α-cristobalite SiO2(101) surface with 4.9 single silanol groups per nm², band of the torsion of OH bonded to Si (one mode per cell) at the reacting site after the step O-SiMe3* + ZrCp(NMe2)3 → O-Zr(C5H5)(NMe2)2* + SiMe3(NMe2) (earlier: SiMe3(NMe2) binds at O-H and loses NMe2 as HNMe2), 1.6 nm² surface cell by r2SCAN+rVV10 (remark: such values missed their lab check in r2SCAN+rVV10; the product may have lower forms) -> harmonic wavenumber 1020 cm-1, harmonic wavenumber with D in place of H 728 cm-1